DFT results

According to PBE+D3(BJ), an isolated sheet of ordered In₀.₅Ga₀.₅Te (bilayer, parallel stacking, Te above a hollow site) has a bilayer binding energy of 0.310 J m⁻². At the revPBE+D3(BJ) level, a sheet of GaSe (two layers, turned 180°, Se over Se) shows a bilayer binding energy of 0.303 J m⁻². At the LDA level, an isolated sheet of platinum diselenide (parallel-stacked bilayer, Se on top of Pt) shows a bilayer binding energy of 0.197 J m⁻². According to PET-OMAD-S+D3(BJ) (machine-learned potential), an isolated sheet of Bi₂SeTe₂ (parallel-stacked bilayer, Te on top of Bi) has a bilayer binding energy of 0.614 J m⁻².